First-principles data

formula & symmetry & case & method & remark & result \\
\hline
Ba3Ag & Cmcm & (001) surface, ending in Ba over BaAg & DFT (r2SCAN) & - & vertical relaxation of surface barium (negative towards the centre of the slab) -0.19 Å \\
α-V2O5 & Pmmn & Ti on V's site & r2SCAN+rVV10 with HSE06 band edges & - & (+2/+1) charge transition level above the VBM 1.27 eV; (+2/+1) charge transition level below the CBM 1.99 eV; (+1/-1) charge transition level above the VBM 1.51 eV; (+1/-1) charge transition level below the CBM 1.75 eV \\
ZnIn₂SnO₆ & R3 & Zn vacancy diffusion, ion charge: 2, path: the easiest & HSE06 on a learned potential's paths & - & Em 3.36 eV \\
BaPtSn₃(101) surface & I4mm & outermost layer Sn, subsurface Pt & DFT (r2SCAN) & - & work function φ 4.51 eV \\
4H-silicon carbide & P6₃mc & Ga on the Si site neighboring Ga on the Si site (GaSi–GaSi) & hybrid DFT (HSE06) & - & total magnetic moment in charge state -1 1 μB; total magnetic moment in charge state -2 0 μB \\
ordered CuGaTe₀.₅Se₁.₅(110) surface & C2 & outermost layer Se, subsurface Ga and Se, from the bulk band edges & DFT (r2SCAN) & - & electron affinity χ 4.56 eV \\
palladium(II) oxychloride (Pd₂OCl₂) & I4₁/amd & (112)-oriented surface, outermost layer Cl, subsurface a half layer of Pd and PdO & DFT (r2SCAN) & - & unoccupied surface-state position below the conduction band edge 0.61 eV; average surface stress (fxx + fyy)/2 (positive in tension) -0.4 N/m \\
Pd₀.₅Al₀.₅F₃ & R-3c & randomly mixed alloy & DFT (r2SCAN) & - & E_form -2.62 eV/atom \\
Ba2MnZn2As2O2 & I4/mmm & (101) surface, ending in half a plane of MnO over As & DFT (r2SCAN) & - & work function φ 2.79 eV \\
monoclinic HfO2 & P21/c & Y on Hf's site next to interstitial Li & hybrid DFT (HSE06) & some electrons of Y_Hf–Li_i(-2) may be the host's own; shallow levels aren't counted & most negative thermodynamically stable charge state -2 e \\
Li₃Pd(111) surface & Fm-3m & outermost layer Li, subsurface Pd & DFT (r2SCAN) & - & work function φ 2.75 eV \\
Y2CrS4 & Pca21 & (010) surface, ending in S (out of YCrS3) over YCrS2 (out of YCrS3) and Y, from the bulk band edges & hybrid DFT (HSE06) & - & ionization energy 5.64 eV \\
Li₅La₅Si₄N₁₂ & P-4b2 & Al on the Si site (AlSi), in the growth that favours it most & r2SCAN with HSE06 band edges & further charges may be stable & defect formation energy of the +1 charge state for EF at the valence band edge 1.73 eV; defect formation energy of the 0 charge state for EF at the valence band edge 1.63 eV; defect formation energy of the -1 charge state for EF at the valence band edge 2.37 eV \\
Er₃FeSi₃(20-1) surface & C2/m & outermost layer Er, subsurface Er₂Si & DFT (r2SCAN) & 4f moments left out & magnetic moment within the atomic spheres of the uppermost Fe atoms 2.21 μB \\
Y2Ru2O7 & Fd-3m & - & DFT (r2SCAN) & - & distance to the convex hull 0.0 meV atom⁻¹; cohesive energy 6.16 eV/atom; ρ 6.25 g/cm3 \\
GaAl₂P₃ & Cc & Co on the Ga site (CoGa) & r2SCAN with HSE06 band edges & further charges may be stable & (+1/-1) charge transition level above the VBM 0.57 eV; (+1/-1) charge transition level below the CBM 1.72 eV \\
Magnéli phase Ti₆O₁₁(010) surface & - & outermost layer O, subsurface TiO, from the bulk band edges & hybrid DFT (HSE06) & - & electron affinity χ 3.34 eV \\
La₈SnBi₅(101) surface & I-4 & outermost layer Bi, subsurface LaBi and, on the other side, outermost layer La, subsurface Bi and 2 La & r2SCAN+rVV10 & - & average surface formation energy 0.97 J m⁻²; directionally averaged mean tensile surface stress f 0.4 N/m \\
cubic Laves phase NaAu₂(100) surface & - & outermost layer 2 Au, subsurface Na & DFT (r2SCAN) & - & work function φ 4.34 eV \\
MgCd₂Se₂S & Cmc2₁ & N on the Se site (NSe), in the growth that favours it most & r2SCAN+rVV10 with HSE06 band edges & further charges may be stable & defect formation energy of the 0 charge state for EF at the valence band edge 3.40 eV; defect formation energy of the -1 charge state for EF at the valence band edge 4.02 eV \\
bixbyite indium oxide & - & C on the O site neighboring F on the O site (CO–FO) & hybrid DFT (HSE06) & the host may rearrange around C_O–F_O(+5); C_O–F_O(+5) may not be converged & (+5/+3) charge transition level above the VBM 1.80 eV; (+5/+3) charge transition level below the CBM 0.80 eV \\
CuAl(001) surface & P2₁/m & outermost layer a half layer of Al, subsurface Cu & DFT (r2SCAN) & - & work function φ 4.44 eV \\
SbSe₂ & C2/m & S on the Se site (SSe), site 4i at 0.35 0 0.4, in the growth that favours it most & r2SCAN+rVV10 with HSE06 band edges & - & E_form (EF at midgap) 0.01 eV \\
MnCo₄Ga₅(100) surface & P4/mmm & outermost layer a half layer of Ga, subsurface MnCo₄ & DFT (r2SCAN) & - & average surface stress (fxx + fyy)/2 (positive in tension) 2.1 N/m \\
monoclinic ZrO2 & P21/c & Sc on Zr's site next to Si on Zr's site & hybrid DFT (HSE06) & the host may rearrange around Sc_Zr–Si_Zr(+1) & total magnetic moment in charge state +1 2 μB \\
ordered CuAlTe₀.₅S₁.₅ & C2 & antisite Al on the Cu sublattice (AlCu), in the growth that favours it most & r2SCAN with HSE06 band edges & further charges may be stable & defect formation energy of the +2 charge state for EF at the valence band edge -0.81 eV; defect formation energy of the +1 charge state for EF at the valence band edge 0.70 eV; defect formation energy of the 0 charge state for EF at the valence band edge 2.11 eV \\
Sn3Te2S & Immm & (001) surface, ending in half a plane of SnS over Sn & r2SCAN+rVV10 & - & E_surf 0.38 J m⁻² \\
LaNi₂Rh₃(10-10) surface & P6/mmm & outermost layer LaRh, subsurface Ni and, on the other side, outermost layer Ni, subsurface 2 Rh & DFT (r2SCAN) & - & average surface formation energy 2.00 J m⁻²; directionally averaged mean tensile surface stress f 1.3 N/m \\
half-Heusler ScNiBi & - & O on the Bi site (OBi), in the growth that favours it most & r2SCAN with HSE06 band edges & further charges may be stable & E_form (EF at midgap) 4.66 eV \\
ZnSi₀.₆₄₃Ge₀.₃₅₇As₂ & I-42d & randomly mixed alloy & DFT (r2SCAN) & - & E_form -0.26 eV/atom \\
Cd4Te3Se & P-43m & (100) surface, ending in half a plane of Cd over 2 Te, from the bulk band edges & hybrid DFT (HSE06) & - & ionization energy 5.57 eV \\
CaHfTi₂O₇ & P-1 & Hf vacancy (VHf), site 2i at 0.25 1.0 0.48 & r2SCAN with HSE06 band edges & - & ZPL (e⁻ capture at q = 0) 2.37 eV; relaxation energy for electron capture in charge state 0 1.27 eV; mean energy of the phonons coupled to electron capture by a center of charge 0 92 meV; lower bound on the Huang–Rhys factor S for electron capture in charge state 0 13.8; classical barrier for nonradiative electron capture in the 0 charge state 0.24 eV; luminescence peak if a centre of charge 0 captures an electron radiatively 1.10 eV \\